Relaxed structures from a DFT study of a regular Ge-O bond near the interface of Al2O3 on Ge(001)

They can include metastable forms and reference structures, such as a clean host or a free molecule. Learned potentials proposed many of the starting structures, and made any amorphous part.

A reaction's end (Al52Ge96H6O90), relaxed in HSE06:
244
Lattice="11.3521 0 0 0 11.3521 0 0.9681 0.4424 29.8057" pbc="T T T"
O 8.531 8.744 0.082
Ge 5.008 10.564 0.445
Ge 2.055 1.96 0.531
Ge 4.385 4.236 0.486
Ge 7.464 1.427 0.678
Ge 10.598 4.884 0.747
Ge 1.075 6.553 0.813
Ge 7.467 7.454 0.821
Ge 9.877 9.712 0.865
Ge 3.347 0.322 1.903
Ge 5.97 2.942 1.917
Ge 0.307 3.046 1.935
Ge 3.076 5.75 1.96
Ge 5.842 8.802 1.989
Ge 8.846 5.864 2.104
Ge 0.239 8.484 2.074
Ge 8.778 0.078 2.178
Ge 1.755 10.13 3.225
Ge 4.471 7.262 3.339
Ge 10.286 1.563 3.39
Ge 7.337 4.416 3.37
Ge 4.636 1.604 3.505
Ge 1.765 4.321 3.474
Ge 7.344 10.015 3.541
Ge 10.189 7.241 3.624
Ge 0.364 0.143 4.782
Ge 8.802 2.985 4.783
Ge 5.936 5.862 4.785
Ge 3.086 8.693 4.766
Ge 5.988 0.141 4.912
Ge 3.166 2.957 4.912
Ge 0.317 5.759 4.875
Ge 8.775 8.661 4.977
Ge 1.702 7.255 6.243
Ge 4.524 10.062 6.245
Ge 1.735 1.531 6.291
Ge 7.421 1.575 6.278
Ge 4.564 4.437 6.263
Ge 10.218 4.369 6.257
Ge 7.346 7.211 6.307
Ge 10.257 10.116 6.259
Ge 3.147 0.113 7.694
Ge 8.844 0.165 7.697
Ge 0.282 2.963 7.676
Ge 5.981 3 7.674
Ge 3.133 5.843 7.67
Ge 8.809 5.793 7.677
Ge 0.279 8.655 7.674
Ge 5.938 8.664 7.685
Ge 4.566 1.556 9.101
Ge 10.242 1.572 9.13
Ge 1.706 4.405 9.09
Ge 7.413 4.384 9.101
Ge 4.536 7.249 9.101
Ge 10.21 7.228 9.111
Ge 1.709 10.062 9.081
Ge 7.389 10.081 9.094
Ge 6.011 0.171 10.541
Ge 3.095 2.942 10.509
Ge 8.806 2.971 10.539
Ge 5.991 5.83 10.462
Ge 11.65 5.821 10.54
Ge 3.099 8.65 10.499
Ge 8.787 8.651 10.531
Ge 11.684 11.499 10.495
Ge 4.568 4.395 11.817
Ge 4.513 10.085 11.87
Ge 10.241 10.117 11.875
Ge 1.693 1.526 12.005
Ge 7.437 1.568 12.017
Ge 10.255 4.352 11.951
Ge 7.351 7.215 11.954
Ge 1.697 7.281 11.972
Ge 3.178 5.785 13.24
Ge 5.93 3.042 13.315
Ge 8.828 5.783 13.326
Ge 5.87 8.671 13.298
Ge 11.627 8.776 13.358
Ge 3.146 11.436 13.395
Ge 8.964 11.521 13.399
Ge 11.556 2.868 13.454
Ge 1.802 4.327 14.624
Ge 7.369 10.098 14.576
Ge 4.642 1.5 14.741
Ge 4.467 7.213 14.746
Ge 10.186 7.316 14.685
Ge 7.443 4.336 14.778
Ge 1.647 10.166 14.926
Ge 10.115 1.634 15.139
Ge 11.764 5.892 15.826
Ge 6.48 0.51 15.949
Ge 6.252 6.071 15.992
Ge 8.547 8.585 16.029
Ge 3.083 2.806 16.101
Ge 2.772 8.353 16.158
Ge 7.928 2.496 16.375
Ge 0.549 0.457 16.555
O 7.448 7.258 16.664
O 1.495 7.061 16.815
O 1.69 1.978 17.044
H 11.047 5.203 17.002
H 6.058 11.457 17.344
O 6.361 3.127 17.382
O 9.088 9.503 17.379
O 3.6 9.063 17.479
O 3.566 3.543 17.643
H 3.48 0.351 17.68
O 5.787 5.843 17.719
H 4.025 0.717 18.042
O 8.697 2.335 18.051
O 11.713 11.006 18.07
O 6.478 9.151 18.217
Al 5.245 4.22 18.398
Al 6.604 7.346 18.549
Al 1.82 3.162 18.566
Al 0.982 6.754 18.582
Al 4.786 9.158 18.703
O 1.684 5.092 18.799
Al 7.04 2.394 18.975
O 11.395 3.069 18.988
Al 8.351 9.361 18.989
O 5.791 1.238 19.223
O 1.252 8.325 19.171
O 10.745 6.202 19.328
O 8.146 7.567 19.384
Al 11.694 9.783 19.368
Al 9.856 2.224 19.54
O 5.07 7.661 19.585
O 6.588 3.928 19.735
O 4.359 4.772 19.825
O 10.064 9.158 19.828
Al 11.182 4.578 20.038
O 4.468 10.363 19.953
O 7.718 10.64 20.059
O 2.481 3.009 20.217
Al 6.035 11.261 20.231
O 8.11 1.875 20.338
Al 2.7 4.921 20.324
Al 9.786 7.432 20.327
O 10.267 0.697 20.555
O 9.75 3.738 20.682
O 1.36 10.688 20.689
Al 5.611 4.418 21.136
O 2.946 6.569 21.078
Al 3.096 10.462 21.096
O 1.054 4.96 21.273
Al 4.521 7.485 21.269
Al 8.556 11.655 21.349
Al 11.625 0.432 21.649
Al 8.388 3.11 21.6
O 5.645 6.115 21.704
O 11.158 7.365 21.716
O 8.768 6.973 21.817
Al 2.723 2.386 21.866
Al 1.388 6.602 21.921
O 3.447 0.644 22.012
O 3.505 8.975 22.013
O 6.26 11.501 22.001
O 4.555 3.29 22.058
O 6.239 8.499 22.119
O 0.971 1.885 22.321
O 7.248 4.205 22.333
Al 7.066 6.967 22.285
O 8.805 1.666 22.567
O 8.501 10.33 22.676
Al 4.9 0.584 23.063
Al 10.031 7.093 23.054
Al 6.758 9.859 23.11
O 11.276 10.88 23.152
O 2.574 3.239 23.495
O 1.701 6.688 23.582
Al 4.294 3.445 23.807
Al 3.852 9.052 23.767
O 5.106 10.364 23.871
Al 0.897 2.682 24.046
O 7.387 6.426 23.953
Al 9.762 10.239 23.964
Al 7.103 4.573 24.094
O 10.375 5.776 24.229
O 10.003 8.446 24.174
O 4.824 1.815 24.31
Al 8.865 1.825 24.28
O 10.294 2.882 24.418
O 4.424 7.582 24.396
O 5.297 4.758 24.526
O 7.37 2.75 24.555
O 2.586 10.01 24.642
Al 1.046 10.903 24.561
Al 12.118 5.915 24.724
O 7.13 9.104 24.835
O 1.315 1.225 25.05
O 9.03 11.555 24.983
O 0.866 4.229 25.178
Al 9.93 4.383 25.382
Al 4.893 6.324 25.443
Al 7.632 7.454 25.372
O 11.214 10.056 25.58
O 8.152 4.693 25.66
Al 10.711 8.247 25.933
Al 5.173 1.455 26.052
O 12.015 6.977 26.136
O 6.578 11.717 26.168
Al 7.304 3.218 26.308
Al 6.412 9.963 26.265
O 9.037 7.627 26.404
Al 3.239 10.142 26.365
O 3.714 0.577 26.463
O 6.333 6.869 26.473
O 2.749 3.092 26.677
O 3.759 5.868 26.726
Al 8.395 11.659 26.714
Al 2.112 1.435 26.752
O 5.67 2.954 26.814
O 8.517 2.127 26.882
Al 0.898 3.829 26.954
O 10.441 4.042 27.04
O 2.752 8.504 26.968
O 4.871 9.6 26.954
O 1.685 10.968 27.222
Al 2.136 6.833 27.269
O 7.907 9.951 27.316
Al 11.257 10.561 27.43
O 11.924 2.157 27.481
Al 3.43 4.353 27.629
O 10.697 8.898 27.646
O 9.975 11.728 27.572
Al 10.13 2.261 27.754
O 1.752 5.089 27.863
Al 8.97 8.656 27.932
Al 6.385 6.821 28.281
Al 3.874 8.612 28.431
O 6.234 5.196 28.895
O 7.993 7.463 28.903
H 5.538 10.508 28.9
O 2.581 1.359 29.015
O 2.542 7.319 28.974
Al 2.126 11.037 28.988
O 5.24 7.79 29.065
H 10.982 5.038 29.183
O 11.765 10.775 29.295
O 9.579 2.588 29.411
O 3.942 3.774 29.378
O 3.288 9.92 29.448
O 7.293 0.747 29.701

A reaction's end (Al52Ge96H6O90), relaxed in HSE06:
244
Lattice="11.3521 0 0 0 11.3521 0 0.9681 0.4424 29.8057" pbc="T T T"
O 8.518 8.722 0.078
Ge 4.996 10.549 0.433
Ge 2.042 1.946 0.522
Ge 4.374 4.221 0.484
Ge 7.447 1.409 0.674
Ge 10.58 4.865 0.738
Ge 1.058 6.532 0.811
Ge 7.452 7.434 0.826
Ge 9.864 9.691 0.866
Ge 3.33 0.3 1.891
Ge 5.952 2.92 1.911
Ge 0.286 3.022 1.924
Ge 3.059 5.73 1.954
Ge 5.822 8.784 1.981
Ge 8.83 5.839 2.1
Ge 0.221 8.458 2.071
Ge 8.757 0.055 2.17
Ge 1.735 10.103 3.212
Ge 4.452 7.24 3.33
Ge 10.265 1.537 3.379
Ge 7.318 4.391 3.361
Ge 4.615 1.583 3.495
Ge 1.745 4.297 3.463
Ge 7.323 9.995 3.533
Ge 10.17 7.216 3.619
Ge 0.339 0.108 4.763
Ge 8.779 2.955 4.771
Ge 5.914 5.834 4.772
Ge 3.062 8.666 4.755
Ge 5.963 0.118 4.902
Ge 3.145 2.933 4.9
Ge 0.297 5.732 4.865
Ge 8.754 8.637 4.963
Ge 10.196 4.338 6.24
Ge 1.68 7.225 6.235
Ge 4.497 10.036 6.228
Ge 1.712 1.493 6.258
Ge 7.396 1.549 6.27
Ge 4.543 4.411 6.255
Ge 7.326 7.184 6.283
Ge 10.232 10.087 6.251
Ge 0.262 2.914 7.638
Ge 8.813 0.135 7.688
Ge 5.953 2.971 7.669
Ge 3.11 5.814 7.664
Ge 8.782 5.763 7.651
Ge 0.253 8.621 7.666
Ge 5.914 8.633 7.655
Ge 3.116 11.439 7.672
Ge 4.528 1.521 9.089
Ge 10.219 1.547 9.107
Ge 1.688 4.334 9.051
Ge 7.386 4.369 9.084
Ge 4.521 7.23 9.083
Ge 10.184 7.179 9.094
Ge 1.68 10.041 9.062
Ge 7.348 10.046 9.074
Ge 3.069 2.902 10.512
Ge 8.788 2.957 10.506
Ge 11.624 5.725 10.486
Ge 5.961 5.806 10.453
Ge 3.09 8.643 10.469
Ge 8.743 8.605 10.497
Ge 5.961 11.481 10.524
Ge 11.651 11.473 10.479
Ge 4.549 4.364 11.814
Ge 1.703 7.182 11.845
Ge 10.194 10.072 11.826
Ge 7.396 1.557 11.945
Ge 4.467 10.071 11.901
Ge 1.655 1.487 12.011
Ge 10.232 4.303 11.961
Ge 7.319 7.187 11.952
Ge 3.153 5.763 13.223
Ge 11.59 8.603 13.167
Ge 5.939 3.021 13.297
Ge 8.795 5.742 13.321
Ge 5.824 8.629 13.311
Ge 8.871 11.488 13.308
Ge 3.081 11.416 13.444
Ge 11.505 2.79 13.487
Ge 7.287 10.132 14.545
Ge 1.726 4.341 14.596
Ge 10.157 7.314 14.632
Ge 4.592 1.556 14.743
Ge 1.573 9.866 14.738
Ge 7.467 4.285 14.807
Ge 4.496 7.119 14.784
Ge 10.039 1.431 15.102
Ge 11.719 5.917 15.823
Ge 8.573 8.685 15.948
Ge 6.407 0.528 15.957
Ge 3.395 3.271 16.031
Ge 6.343 6.077 16.037
H 1.537 0.921 16.107
Ge 2.791 8.273 16.137
Ge 11.682 11.274 16.297
Ge 7.982 2.419 16.412
O 7.513 7.367 16.558
O 1.45 7.067 16.839
O 4.253 4.42 16.967
H 11.013 5.217 17.005
H 1.959 1.661 17.119
O 9.12 9.578 17.327
H 5.897 11.446 17.315
O 6.522 3.142 17.431
O 3.549 9.106 17.44
O 2.382 2.484 17.463
O 6.117 5.95 17.826
O 11.772 10.852 17.991
O 8.755 2.244 18.106
O 6.466 9.226 18.198
Al 5.456 4.373 18.344
Al 0.997 6.726 18.6
Al 6.661 7.473 18.594
Al 4.758 9.195 18.654
Al 1.645 3.312 18.822
O 1.803 5.114 18.788
Al 7.065 2.387 19.006
Al 8.448 9.443 18.96
O 11.297 3.155 19.095
O 5.801 1.249 19.218
O 1.31 8.252 19.283
O 10.737 6.21 19.351
O 8.203 7.676 19.39
Al 11.773 9.744 19.359
Al 9.805 2.219 19.621
O 5.078 7.725 19.579
O 6.68 3.943 19.778
O 4.411 4.722 19.751
O 10.127 9.199 19.815
O 4.446 10.4 19.911
O 7.749 10.654 20.057
Al 11.042 4.648 20.197
Al 6.047 11.253 20.194
O 2.482 3.088 20.322
Al 2.791 4.975 20.349
Al 9.809 7.494 20.341
O 8.088 1.865 20.399
O 10.263 0.719 20.605
O 1.377 10.712 20.678
O 9.686 3.745 20.812
Al 5.627 4.415 21.124
O 3.022 6.573 21.135
Al 3.113 10.492 21.089
O 1.051 5.044 21.25
Al 4.583 7.537 21.28
Al 8.533 11.648 21.393
Al 11.633 0.428 21.669
Al 8.316 3.087 21.673
O 5.678 6.122 21.654
O 11.163 7.412 21.726
O 8.784 6.974 21.813
Al 2.737 2.401 21.93
Al 1.416 6.674 21.909
O 3.464 0.664 22.022
O 3.521 9.01 22.013
O 6.265 11.476 21.982
O 4.539 3.336 22.075
O 6.234 8.48 22.128
O 0.981 1.883 22.349
Al 7.084 6.947 22.289
O 7.201 4.204 22.385
O 8.758 1.644 22.625
O 8.5 10.307 22.696
Al 4.922 0.581 23.062
Al 10.041 7.1 23.062
Al 6.758 9.842 23.123
O 11.281 10.873 23.166
O 2.581 3.238 23.548
O 1.682 6.723 23.581
Al 4.306 3.456 23.833
Al 3.848 9.064 23.772
O 5.116 10.365 23.877
O 7.396 6.426 23.961
Al 9.766 10.235 23.985
Al 0.894 2.677 24.08
Al 7.094 4.582 24.136
O 10.374 5.772 24.225
O 9.999 8.443 24.19
O 4.846 1.817 24.306
Al 8.858 1.821 24.334
O 10.292 2.878 24.44
O 4.419 7.588 24.392
O 7.367 2.761 24.588
O 5.292 4.772 24.556
O 2.588 10.015 24.65
Al 1.046 10.904 24.581
Al 12.118 5.92 24.72
O 7.127 9.094 24.845
O 9.03 11.541 25.008
O 1.309 1.222 25.077
O 0.857 4.237 25.189
Al 9.932 4.387 25.396
Al 7.635 7.449 25.385
Al 4.881 6.341 25.456
O 11.211 10.052 25.591
O 8.153 4.704 25.691
Al 10.708 8.242 25.947
Al 5.18 1.45 26.056
O 12.01 6.973 26.139
O 6.58 11.708 26.181
Al 7.306 3.224 26.341
Al 6.413 9.954 26.277
O 9.038 7.619 26.417
Al 3.24 10.142 26.375
O 3.716 0.578 26.463
O 6.326 6.872 26.477
O 2.742 3.096 26.686
O 3.747 5.874 26.732
Al 8.393 11.646 26.737
Al 2.117 1.434 26.786
O 5.67 2.945 26.829
O 8.526 2.119 26.876
Al 0.894 3.83 26.966
O 2.748 8.502 26.97
O 4.868 9.593 26.956
O 10.438 4.042 27.053
O 1.685 10.961 27.23
Al 2.125 6.833 27.275
O 7.906 9.938 27.328
Al 11.255 10.555 27.443
O 11.92 2.158 27.497
Al 3.422 4.357 27.638
O 9.973 11.722 27.592
O 10.698 8.891 27.656
Al 10.129 2.257 27.767
O 1.745 5.09 27.874
Al 8.971 8.644 27.951
Al 6.377 6.811 28.286
Al 3.864 8.602 28.439
O 6.216 5.181 28.885
O 7.983 7.443 28.905
H 5.531 10.493 28.887
O 2.583 1.346 28.992
O 2.527 7.319 28.977
Al 2.122 11.023 28.997
O 5.23 7.778 29.069
H 10.961 5.025 29.173
O 11.762 10.765 29.304
O 9.559 2.587 29.413
O 3.929 3.763 29.377
O 3.288 9.912 29.456
O 7.282 0.731 29.682
